DFT results

r2SCAN gives an O atom (bonded to 2 In and 2 Zn at 1.95 to 2.16 Å) in amorphous In-Ga-Zn oxide (In:Ga:Zn = 5:1:6) (defect-free, quenched sample 5) (remark: such values missed their lab check; a learned potential made the glass) a C_Q (e²qQ/h) of ¹⁷O of 0.76 MHz and an electric field gradient asymmetry parameter of 0.75. HSE06+D3(BJ) predicts that a near-interfacial O vacancy in the am-Al2O3/SnO(001) heterostructure (distance to interface 2 = 4.9 Å, in a-Al2O3, Al coordination number 3) (remark: one site in one model; one charge is only metastable; a lower structure may be missing; this method missed its lab check; includes rebonding) has a total mass-weighted displacement, +2/+1 of 13.0 amu^½ Å. HSE06 on r2SCAN geometries gives a Ga atom (bonded to 4 O at 1.82 to 1.86 Å) (the higher in coupling of 2 such) in Ga2O3 in the amorphous phase (pristine, quenched model 8) (remark: such values missed their lab check; a learned potential made the glass) a C_Q(⁷¹Ga) of -11.9 MHz. RPBE gives Si at the Σ3 (111)[1-10] symmetric tilt grain boundary (coherent twin) in fcc Al (1.21 solute atoms per nm²) (remark: the same calculation in r2SCAN missed its lab check; the solute's site lies off the boundary plane) a most negative segregation energy among the sites, from the most stable site in bulk Al (negative = attractive) of -0.02 eV. rev-vdW-DF2 on r2SCAN+rVV10 geometries predicts that the reaction Si-O + H2 → Si-H + H-O of one molecule with one Si-O bond in amorphous SiOₓ with x = 1.75 (modelled as Si40O70) (at one 1.65 Å bond picked for a low transition state, with the attacked Si bonded to 2 O and 2 Si, and the leaving O to 2 Si at an angle of 146° to the bond) (remark: not checked against measurements; the glass is a bond-switching model) has an E(pre-reaction complex) − E(empty glass) − E(free molecule) of -0.10 eV. r2SCAN+rVV10 gives a free-standing (100) film of 6 cation layers cut from polar orthorhombic (Pca21) Hf0.5Zr0.5O2 (polar axis c, Hf and Zr in alternate planes, 1×2 cell, bare, doped with 1 Ce for Hf per 51 Å² cell, dopants in the middle layers) (remark: not checked against measurements) an average effective coordination number (ECN) of cerium atoms of 6.7, a mean Ce bond distance of 2.261 Å, an average atoms-in-molecules (AIM) charge on cerium of 2.39 e and an average change in the vectors between bonded atoms far from any dopant of 0.02 Å. HISS + one-dimensional multiphonon theory with HSE06 coupling predicts that a C_{O} center in ordered Hf0.5Zr0.5O2 (Pc) (on the O sublattice with 2 Hf and 2 Zr neighbours, average bond length 2.19 Å, total magnetization 1 μB for q = +5 and 0 μB for q = +4) (remark: it has rearranged away from the named sites; one charge is never the lowest (negative U); an unsure charge correction; a lower structure may be missing; the host also self-traps holes; the repulsion is overstated; such values missed their lab check badly, and real capture can be far faster) has a hole trapping cross-section at 300 K, direct multiphonon mechanism, trap charge +4 before capture of 1.7e-21 cm². r2SCAN with HSE06 band edges predicts that a La_{In} center in ordered In0.25Al0.75P (P-43m) (chemically ordered alloy) has a maximum stable charge state, q_max of 1 e and a lowest stable charge state of 0.00 e. harmonic transition-state theory on r2SCAN+rVV10//rev-vdW-DF2 predicts that the reaction Rh(CH2CHCHCH2)(Cp)* → Rh(CH2CHCCH2)(Cp)* + H* on Rh(211) precovered with 7.9 O per nm² (A = 1.78 nm²) (remark: the same calculation in rev-vdW-DF2 missed its lab check on clean surfaces' barriers; the surface itself rearranges; the layer rearranges into a higher form than its reference, and a lower one may exist; the slab's lower magnetic state isn't used; may be too fast, as any rise to the separated fragments isn't counted) has a log10 k_fwd (s⁻¹) at 200 °C of 4.9, a log10 k_fwd (s⁻¹) at 300 °C of 6.5, a log10 k_fwd (s⁻¹) at 400 °C of 7.6 and a log10(sr) at 300 °C, with sr the reactive sticking coefficient without blocking by the layer of 0.0. optB88-vdW//rev-vdW-DF2 gives AlH(CH3)2 adsorbed on Al/Rh-terminated RhAl(110) precovered with 15.8 Al per nm² (1.01 nm² cell) (remark: the same calculation in rev-vdW-DF2 missed its lab check on clean surfaces; a bond is so stretched that an adsorbate may be little more than its pieces; the clean surface was searched harder than the layer) a coverage-induced change in adsorption energy from the clean surface (positive if weaker) of 0.81 eV. PBEsol on HSE06 geometries predicts that an N vacancy with added 2 F (charge +1; 1.1 Å into the GaN from the interface at the Ga face (0001) of GaN; nearest its centre are F at 0.9 Å, F at 1.4 Å and Ga at 1.9 Å) in a stack of Al2O3 layer on the (0001) surface of GaN (remark: atoms' shifts narrowly missed their lab check; one small model of the interface; the glass has partly ordered; includes a wider rearrangement of the stack) has an initial-state N 1s binding energy shift due to the defect, for a single atom 3.0 Å from the defect centre of 0.52 eV, an initial-state N 1s binding energy shift due to the defect, for a single atom 3.1 Å from the defect centre of 0.51 eV, an initial-state Al 2p binding energy shift due to the defect, for a single atom 3.1 Å from the defect centre of -0.23 eV, an initial-state N 1s binding energy shift due to the defect, for a single atom 3.3 Å from the defect centre of 0.34 eV, an initial-state Ga 2p binding energy shift due to the defect, for a single atom 3.4 Å from the defect centre of 0.35 eV and an initial-state N 1s binding energy shift due to the defect, for a single atom 3.4 Å from the defect centre of 0.25 eV. r2SCAN predicts that a Ga atom (neighbours O at 1.89, 1.91, 1.98 and 2.11 Å; H at 1.61 Å; nearest metal In at 2.99 Å; 1.61 Å from the defect) at an O vacancy with one H 3.8 Å away (charge -1; as H on metal; the missing O was bonded to 1 Ga and 2 Zn; the metals nearest to the vacant site are In at 1.6 Å, In at 1.8 Å, Zn at 1.9 Å, Zn at 3.5 Å and In at 3.6 Å) in a-In–Ga–Zn–O with cation ratio In:Ga:Zn = 5:1:3 (remark: such values missed their lab check; a learned potential made the glass; it may ionize in a larger cell; metals trap two of the electrons, and in HSE06 such forms are almost never as stable as charge +1) has a C_Q(⁷¹Ga) of 10.2 MHz and an electric field gradient asymmetry parameter of 0.82. LAK on r2SCAN geometries predicts that an In atom (bonded to 5 O; 3.88 Å from the defect) at an O vacancy (charge 0; the missing O was bonded to 4 In; nearest metals In at 1.7 Å, In at 2.1 Å, In at 2.1 Å, In at 2.3 Å and Ga at 3.3 Å) in a-In–Ga–Zn–O with cation ratio In:Ga:Zn = 3:2:1 (remark: such values missed their lab check, which had only other elements; a learned potential made the glass) has a C_Q(¹¹⁵In) of 260 MHz. r2SCAN+rVV10 gives the SnS-type monolayer PbSnSe2 with Sn and Se in the upper half and Pb and Se in the lower half (lowest-energy 2×2 search result, polar form's cell, space group P1) (remark: not checked against measurements; only roughly relaxed, and may have returned to the polar or another known form) an energy difference ΔE relative to the polar phase of 3.00 meV per 4-atom cell, a magnitude of the electrostatic potential drop across it of 0.65 V and an out-of-plane distance Δz between the two surface atomic planes of 2.85 Å. DD-PBE0 on HSE06 geometries predicts that Cu on Zn's site next to Mg on Zn's site in wurtzite ZnO (P63mc) (charge 0, spin 1/2, about C1 symmetry, nucleus: Cu with 4 O at 1.89 to 2.04 Å, part of the defect and with the most spin) (remark: transition-metal guests' couplings missed their lab check; the orbital term is left out, and may be large) has an axial hyperfine parameter b of copper-63 (A∥ = a_iso + 2b) of 281 MHz. HSE06 gives Al on Si's site next to C on Si's site in beta-Si3N4 (P63/m) (in its lowest form at each charge) (remark: the pair may not be bound; the supercell may bias an open shell's anisotropy; not checked against measurements) a lowest diagonal component of the elastic dipole tensor in its principal axes, for charge state -2 and a Fermi level at the valence band edge (positive if it swells the crystal) of -6.9 eV, a middle eigenvalue of the elastic dipole tensor, charge state -2, EF at the valence band maximum (positive for lattice expansion) of -1.6 eV and a P1 in the -2 charge state for EF = Ev (elastic dipole principal values ordered P1 ≥ P2 ≥ P3, positive for dilatation of the crystal) of 15.9 eV. rev-vdW-DF2 predicts that the reaction Ru(Me-amd)2(CO)2* + O* → Ru(Me-amd)2(CO)* + CO2* on Ru(0001) (Me-amd: N,N'-dimethylacetamidinate) (remark: the saddle is only one stage's, and another may be higher; a lower path, on which other bonds change too, may exist; the barrier may be far too high, as the path may not begin at the reactant's lowest pose; DFT didn't follow the whole path) has a breaking Ru-C bond distance at the TS of 2.65 Å, a forming C-O bond distance at the TS of 1.20 Å, a magnitude of the TS imaginary frequency with the slab atoms held fixed of 147 1/cm, a transition-state net Bader charge of the adsorbate of -0.66 e and a ΔZPE‡ (forward) of 0.02 eV. B2GP-PLYP-D3(BJ)//ωB97X-D3(BJ) predicts that the gas-phase ion-pair formation e⁻ + NbHEt4 → NbEt4⁺ (rearranged) + H⁻ + e⁻ (remark: not checked against measurements) has a thermochemical threshold Eth(0 K) of 7.46 eV. HSE06 predicts that an O vacancy with 2 Y in place of 2 Hf beside it near the interface of monoclinic HfO2(001) on amorphous SiO2 (0.2 Å into the monoclinic HfO2 from interface 1) (remark: one site in one model; this method missed its lab check) has an isotropic HFCC (29Si) of the atom with the largest spin population, charge state -1 of -730.9 MHz. r2SCAN+rVV10 gives the reaction ZnEt2 → ZnEt* + Et* (dissociative adsorption) on bare GaN(10-10) (simulation cell of area 0.99 nm²) a theoretical electronic gap of the thin slab model with its surface states prior to the reaction step of 1.91 eV and a theoretical thin-slab band gap including surface states with the products adsorbed of 1.97 eV. r2SCAN+rVV10 gives the band of the rock of CH2 bonded to C and Si (mixed with the rock of CH3 bonded to C; rock of CH2 bonded to two C; the higher in wavenumber of 2 such; one mode per cell) at the reacting site after the step O-H* + Si(nPr)Cl3 → O-Si(nPr)Cl2* + HCl on α-Al2O3(0001) (hydroxylated, bridging OH: 15.3 nm⁻²) (simulation cell of 1.4 nm²) (remark: not checked against measurements; the product may have lower forms) a per-cell infrared absorption intensity for light polarized normal to the surface of 0.8 km/mol. r2SCAN+rVV10 + SOC predicts that the W_Hf + V_S complex in suspended monolayer 1T-HfS2 (remark: such values missed their lab check) has an acceptor ionization energy (-/0) of 1.66 eV, a transition level ε(-/0) measured down from the CBM of -0.10 eV and a vacuum-referenced (0/-1) charge transition level of -4.98 eV. RPBE on rescaled rev-vdW-DF2 geometries predicts that outward migration of Cl at the γ-TiAl(110) surface with Al termination (indices of the four-atom cell, 1.5 Cl atoms/nm², from its most stable site 2.15 to 5 Å deep to that up to 2.15 Å deep) (remark: not checked against measurements; metastable, as a structure with a displaced host atom lies lower; the saddle leads to a state with a displaced host atom) has an overall energy barrier without zero-point correction of 1.45 eV. harmonic transition-state theory on r2SCAN+rVV10//rev-vdW-DF2 gives the reaction Ni(Cp)* → Ni(cyclo[CCHCHCHCH])* + H* on Si-terminated NiSi2(111) precovered with 15.6 Ni per nm² (A = 1.15 nm²) (remark: the same calculation in rev-vdW-DF2 missed its lab check on clean surfaces' barriers) a log10 k_fwd (s⁻¹) at 200 °C of 4.6, a log10 k_fwd (s⁻¹) at 300 °C of 5.9, a log10 k_fwd (s⁻¹) at 400 °C of 6.9 and a log10 kb (s⁻¹ per site, unit coverages) at 300 °C of 12.0. r2SCAN predicts that polar orthorhombic (Pca21) ZrO2 with Tm on 6.25% of the cation sites and compensating vacancies on 1.56% of the O sites (stress-free, one quasi-random Zr30Tm2O63 cell, single domain, axis 1 the long one and 3 along the polarization as counted from fluorite) (remark: not checked against measurements) has an elastic modulus C44 of 80 GPa, an elastic modulus C55 of 72 GPa and an elastic modulus C66 of 107 GPa. rev-vdW-DF2 predicts that the band of the O-H stretch of OH bonded to Hf (the lower in wavenumber of 2 such; one mode per cell) at the reacting site before the step O-HfCl(OH)2* + H2O → O-Hf(OH)3* + HCl (earlier: HfCl4 binds at O-H and loses Cl as HCl, then H2O replaces the grafted group's Cl with OH, releasing HCl (twice)) on α-cristobalite SiO2(101) surface with 4.9 single silanol groups per nm² (simulation cell of 1.6 nm²) (remark: not checked against measurements) has a per-cell infrared absorption intensity for light polarized normal to the surface of 21 km/mol. r2SCAN on HSE06 geometries predicts that the Al_{Ti}-F_{O} complex in rutile TiO2 (charge state +1, total spin 1/2, approximate point group C1) has a total aluminum spin population of -0.01 electrons, a total fluorine spin population of 0.00 electrons, a total oxygen spin population of 1.07 electrons and a total titanium spin population of -0.06 electrons. r2SCAN+rVV10 gives antipolar orthorhombic (Pbca) HfO2 with Sr on 6.25% of the cation sites and Mo on 6.25% of the cation sites (stress-free, one quasi-random Hf28Sr2Mo2O64 cell) a cell volume per cation of 33.35 Å³. r2SCAN predicts that an O atom (bonded to 1 In and 3 Zn; 2.79 Å from the defect) at an O vacancy with one H 4.0 Å away (charge -1; as H on metal; the missing O was bonded to 2 Ga and 2 Zn; the metals nearest to the vacant site are Ga at 1.3 Å, Zn at 1.8 Å, Zn at 2.0 Å, Zn at 3.1 Å and Ga at 3.6 Å) in a-In–Ga–Zn–O with cation ratio In:Ga:Zn = 1:3:6 (remark: not checked against measurements; a learned potential made the glass; metals trap two of the electrons, and in HSE06 such forms are almost never as stable as charge +1; includes a lasting rearrangement of the glass; without the cell's charged background, about 0.2 eV higher per unit of positive charge; with the core hole its sign may differ) has an initial-state oxygen 1s core-electron binding energy minus its mean value in the film without defects of -0.42 eV and a change in the atom's initial-state O 1s binding energy on introducing the defect of -0.20 eV. ωB97M-V//ωB97X-D3(BJ) predicts that the gas-phase dissociation Pt(CO)2(thf)⁺ → Pt(CO)2⁺ + THF (thf: tetrahydrofuran) (remark: not checked against measurements; far from the other functionals) has a dissociation energy D_0 of 1.74 eV. r2SCAN predicts that near-interface Si dangling bond (back bonds: 2 Si, 1 O) in HfO2 on Si(001) (0.4 Å into the Si from interface 1, the upper (001) face of Si against HfO2, total charge 0, reaction: Si-H + H2O → Si-OH + H2) (remark: one path at one site in one model; more than one step, with one saddle converged; the reactants have a lower arrangement; the start differs between HSE06 and r2SCAN; only H's modes are counted, with one too many at the saddle; not checked against measurements) has a zero-point energy of the transition state minus that of the reactant state, with hydrogen of -0.142 eV, a ZPE correction to the forward barrier (D) of -0.100 eV, a ΔZPE of the reverse barrier with hydrogen of 0.019 eV, a zero-point correction to the reverse barrier with deuterium of 0.014 eV, a zero-point vibrational energy (ZPVE) correction to the energy of reaction, with H of -0.162 eV and a reaction-energy shift from zero-point motion for ²H of -0.114 eV. ωB97M-V/SMD//B3LYP-D4 predicts that the first intermediate in the aqueous cleavage of the Si-O bond of SiF3-OZr(OH)3 (a cluster model of a silicate of Zr) by OH⁻ (3 further explicit waters, etchant at 1 mol/L, associative path; at this point: adduct) has a Si-O Wiberg bond order (bond to the leaving group) of 0.78, a charge of the central Si in Knizia's intrinsic atomic orbital scheme of 1.97 e and a net atomic charge of the leaving O from IAO population analysis of -0.97 e.